formula	space group	case	functional	remark	result
TaWMo2Co12	No. 187	vanadium atom occupying a Mo lattice site, 1 out of 6	r²SCAN+rVV10	doubtful	density of states within about 0.4 eV of the Fermi level 0.628 states/eV per atom; spin polarisation near the Fermi level -11.16 %; net spin moment of the cell 17.57 μB; largest spin moment on one atom 1.079 μB
L12 NbRh3	-	Al atom occupying a Rh lattice site (Al_{Rh}), doped with 16.7% aluminum	r2SCAN	-	density of states within about 0.4 eV of the Fermi level 0.610 states/eV per atom